First-principles data

According to r2SCAN+rVV10, the reaction Si-O + H2O → Si-OH + H-O of one molecule with one Si-O bond in Si₂₇C₁₈O₄₅H₅₄ model of organosilicate glass (SiCOH) with a methyl-to-silicon ratio of 2:3 (pre-reaction complex at one representative 1.62 Å Si–O bond, attacked Si coordinated by 3 O and 1 C, leaving O by 2 Si, Si–O–Si angle 150°) (remark: the glass is a bond-switching model) has an internuclear distance r between the attacked silicon and the leaving oxygen of 1.62 Å, a Si(attacked)–O(molecule) distance of 3.30 Å, a distance d(O–H) between the molecule's O and the H being transferred of 0.97 Å and an internuclear distance r from the migrating H to the leaving-group O of 3.47 Å.